1. missing O atom with H added, near the boundary of amorphous SiO2 on amorphous InGaZnO4 (model 2), at a depth of 3.2 Å in amorphous InGaZnO4 from interface 1: HISS (remark: one site in one model; the defect moves or rebonds away from this site; includes a wider rearrangement of the stack; not checked against measurements) detachment energy of hydrogen as a free atom, with the charge state staying at +1 4.05 eV
2. N on O's site with added H near the interface of amorphous HfO2 on amorphous In2O3, 0.6 Å into the amorphous In2O3 from interface 1: DFT-r2SCAN (remark: one site in one model; includes a wider rearrangement of the stack; the passivant doesn't stay bonded at the defect; its depth differs with its charge; not checked against measurements) detachment energy of hydrogen as a free atom, with the charge state staying at +1 4.33 eV
3. O on N's site with added H near the interface of Al2SiO5 on GaN(0001), Al2SiO5/GaN interface 1, gallium-polar (0001) orientation of the GaN, 4.1 Å into the GaN: DFT-HSE06 (remark: one site in one model; not checked against measurements) detachment energy of hydrogen as a free atom, with the charge state staying at +1 -0.35 eV, hydrogen binding energy referenced to the isolated atom in the n-type limit (Fermi energy at the CBM of GaN, positive if favorable) 1.58 eV
4. defect complex of an oxygen vacancy and an added hydrogen atom near the a-HfO2/a-SiO2 heterointerface, at a depth of 2.7 Å in amorphous HfO2 from interface 1: DFT-r2SCAN (remark: one site in one model; includes a wider rearrangement of the stack; a lower structure may be missing; the passivant doesn't stay bonded at the defect; not checked against measurements) detachment energy of hydrogen as a free atom, with the charge state staying at +2 1.02 eV
5. V_O–H complex near the SiO2/polar GaN interface, a-SiO2/GaN(0001) Ga-face, interface 1, 5.8 Å into the a-SiO2: DFT-HSE06 (remark: one site in one model; not checked against measurements) detachment energy of hydrogen as a free atom, with the charge state staying at 0 2.17 eV, hydrogen binding energy referenced to the isolated atom in the n-type limit (Fermi energy at the CBM of GaN, positive if favorable) 2.72 eV
6. W_Ga + H near the interface of amorphous HfO2 on amorphous InGaZnO4, at a depth of 1.4 Å in amorphous InGaZnO4 from interface 1: HISS (remark: one site in one model; includes a wider rearrangement of the stack; an unsure charge correction; not checked against measurements) H binding energy with E_F at the valence band edge of a-InGaZnO4 (free-atom reference, positive = bound) 6.17 eV, energy gain on capture of a free H atom (positive if bound), Fermi level at the centre of the a-InGaZnO4 gap 4.40 eV, H binding energy with E_F at the conduction band edge of a-InGaZnO4 (free-atom reference, positive = bound) 2.62 eV
7. an O vacancy with added H near the interface of HfSiO4 on Si(001), 0.4 Å into the amorphous HfSiO4 from interface 1, the upper (001) face of Si against HfSiO4: DFT-r2SCAN (remark: one site in one model; not checked against measurements) energy gained on binding a free hydrogen atom when the Fermi level lies at the valence band maximum of silicon 2.96 eV, binding energy E_b with respect to a free H atom (E_F at Si mid-gap, E_b > 0 if bound) 2.58 eV, energy required to remove H as a free atom with E_F at the bottom of the Si conduction band 2.20 eV
8. V_N–H pair near the HfO2/GaN(0001) heterointerface, HfO2/GaN interface 1, gallium-polar (0001) orientation of the GaN, 1.5 Å into the GaN: DFT-HSE06 (remark: one site in one model; the defect moves or rebonds away from this site; includes a wider rearrangement of the stack; its depth differs with its charge; not checked against measurements) hydrogen binding energy referenced to the isolated atom in the n-type limit (Fermi energy at the CBM of GaN, positive if favorable) 1.25 eV
9. N_O + H near the interface of amorphous HfO2 on amorphous In3GaZn2O8, at a depth of 2.6 Å in amorphous In3GaZn2O8 from interface 1: DFT-r2SCAN (remark: one site in one model; includes a wider rearrangement of the stack; its depth differs with its charge; the passivant doesn't stay bonded at the defect; a nearby site is lower; a lower state of another sort isn't counted; not checked against measurements) detachment energy of hydrogen as a free atom, with the charge state staying at +5 3.34 eV, H binding energy with E_F at the valence band edge of a-In3GaZn2O8 (free-atom reference, positive = bound) 3.52 eV, energy gain on capture of a free H atom (positive if bound), Fermi level at the centre of the a-In3GaZn2O8 gap 3.34 eV
10. O dangling bond (backed by three Hf) with added H near the interface of amorphous HfO2 on monolayer MoS2, at a depth of 1.5 Å in amorphous HfO2 from interface 2: r2SCAN+rVV10 (remark: one site in one model; the defect moves or rebonds away from this site; a lower structure may be missing; not checked against measurements) binding energy relative to a free H atom, positive if bound, Fermi level at the valence-band top of 1L MoS2 4.59 eV
11. regular As-As bond with an added H atom near the Al2O3/As-terminated GaAs(001) interface, 1.0 Å into the GaAs from its upper (001) interface with Al2O3, arsenic-terminated (interface 1): HISS (remark: one site in one model; includes a wider rearrangement of the stack; not checked against measurements) binding energy of H in the p-type limit (E_F at the GaAs VBM, free-atom reference, positive if bound) 2.07 eV
12. defect complex of an oxygen vacancy and an added hydrogen atom near the a-HfO2/a-Al2O3 heterointerface, at a depth of 0.9 Å in amorphous HfO2 from interface 1: DFT-HSE06 (remark: one site in one model; the defect moves or rebonds away from this site; a lower structure may be missing; the passivant doesn't stay bonded at the defect; includes a wider rearrangement of the stack; not checked against measurements) detachment energy of hydrogen as a free atom, with the charge state staying at +2 0.36 eV, H binding energy with E_F at the valence band edge of a-HfO2 (free-atom reference, positive = bound) 5.32 eV, energy gain on capture of a free H atom (positive if bound), Fermi level at the centre of the a-HfO2 gap 2.54 eV
13. O dangling bond (backed by one Si) with added H near the interface of amorphous SiO2 on monolayer MoS2, at a depth of 0.8 Å in amorphous SiO2 from interface 2: HSE06+D3(BJ) (remark: one site in one model; a lower structure may be missing; this method missed its lab check) passivation energy relative to a free H atom (positive for binding), mid-gap Fermi level of monolayer MoS2 4.88 eV, energy released on binding a free H atom, Fermi level at the conduction band minimum of monolayer MoS2 3.82 eV
14. an O vacancy with added H near the interface of Al2O3 on GaN(0001), 1.1 Å into the amorphous Al2O3 from interface 2, the N face, (000-1), of GaN against Al2O3: DFT-HSE06 (remark: one site in one model; the defect moves or rebonds away from this site; the passivant doesn't stay bonded at the defect; includes a wider rearrangement of the stack; its depth differs with its charge; not checked against measurements) detachment energy of hydrogen as a free atom, with the charge state staying at 0 1.56 eV, hydrogen binding energy referenced to the isolated atom in the n-type limit (Fermi energy at the CBM of GaN, positive if favorable) 2.03 eV
15. defect complex of an oxygen vacancy and an added hydrogen atom near the a-ZrO2/a-SiO2 heterointerface, at a depth of 0.3 Å in amorphous ZrO2 from interface 1: DFT-r2SCAN (remark: one site in one model; not checked against measurements) detachment energy of hydrogen as a free atom, with the charge state staying at +1 4.08 eV, detachment energy of hydrogen as a free atom, with the charge state staying at 0 2.12 eV
16. C on As's site with added H near the interface of Al2O3 on As-terminated In0.5Ga0.5As(001), 3.8 Å into the In0.5Ga0.5As from its upper (001) interface with Al2O3, arsenic-terminated (interface 1): DFT-HSE06 (remark: one site in one model; not checked against measurements) detachment energy of hydrogen as a free atom, with the charge state staying at -1 2.28 eV, binding energy of H in the p-type limit (E_F at the In0.5Ga0.5As VBM, free-atom reference, positive if bound) 3.40 eV, E_bind(H) (isolated-atom reference, exothermic positive, E_F at midgap of In0.5Ga0.5As) 3.14 eV, hydrogen binding energy referenced to the isolated atom in the n-type limit (Fermi energy at the CBM of In0.5Ga0.5As, positive if favorable) 2.88 eV
17. nitrogen substituting for silicon with added hydrogen close to the interface between Si4O5N2 and Si(001), 3.9 Å deep in Si, measured from interface 1: DFT-r2SCAN (remark: one site in one model; not checked against measurements) detachment energy of hydrogen as a free atom, with the charge state staying at 0 3.19 eV, energy gained on binding a free hydrogen atom when the Fermi level lies at the valence band maximum of silicon 3.19 eV, binding energy E_b with respect to a free H atom (E_F at Si mid-gap, E_b > 0 if bound) 3.19 eV, energy required to remove H as a free atom with E_F at the bottom of the Si conduction band 3.11 eV
18. an O vacancy with added H near the interface of amorphous Al2O3 on β-Ga2O3(-201), 3.1 Å into the amorphous Al2O3 from interface 1: DFT-r2SCAN (remark: one site in one model; a lower structure may be missing; the passivant doesn't stay bonded at the defect; includes a wider rearrangement of the stack; its depth differs with its charge; not checked against measurements) binding energy (positive if bound) relative to a free H atom (Fermi level at the VBM of β-Ga2O3) 4.47 eV, binding energy (positive if bound) relative to a free H atom (Fermi level at mid-gap of β-Ga2O3) 2.96 eV
19. F on N's site with added H near the interface of Si3N4 on the polar faces of GaN, Si3N4/GaN interface 1, gallium-polar (0001) orientation of the GaN, 3.2 Å into the GaN: DFT-HSE06 (remark: one site in one model; its depth differs with its charge; not checked against measurements) detachment energy of hydrogen as a free atom, with the charge state staying at +2 0.26 eV, binding energy of H in the p-type limit (E_F at the GaN VBM, free-atom reference, positive if bound) 2.60 eV